DFT results

DyRu₂P₂ [No. 139] / GGA-PBEsol / volume per atom 15.2 Å³/atom
L12 Pt$_3$Ag [Pm-3m], (001) in-plane biaxial strain of +2.4% / LDA (remark: doubtful) / E$_{strain}$ 8.408 meV per atom
GdAgO [P4/nmm] / HISS / speed of sound (shear waves, polycrystal) 1.920 km/s / Debye temperature Θ$_D$ from the average sound velocity 237.8 K
titanium carbide (Ti$_6$C) [Cmmm] / r²SCAN / D(E) averaged from about 0.2 eV below to about 0.2 eV above E$_F$ 0.740 states/eV per atom
sodium sulfide (Na$_2$S) [P4$_2$/mnm] / GGA-PBEsol / calculated energy gap 1.81 eV
Ga$_3$AlAs$_3$Sb [Amm2] / SCAN (remark: doubtful: it includes the strain energy of another functional's geometry) / E$_f$ -0.34 eV per atom
cadmium scandium nitride (CdSc$_3$N) [Pm-3m] / HISS / calculated energy gap 0.00 eV
zinc lanthanum silicide (Zn$_2$LaSi$_2$) [P4/mmm], keeping the Mg$_2$LaSi$_2$ lattice / r²SCAN / D(E) averaged from about 0.2 eV below to about 0.2 eV above E$_F$ 0.285 states/eV per atom / ħω_p (directional average) 4.524 eV / unscreened plasma energy in the basal plane 4.690 eV / Drude plasma frequency for light polarized along c 4.173 eV / product of resistivity and electron mean free path, averaged over directions 19.40 10⁻¹⁶ Ω m² / ρλ figure of merit for basal-plane transport 17.97 10⁻¹⁶ Ω m²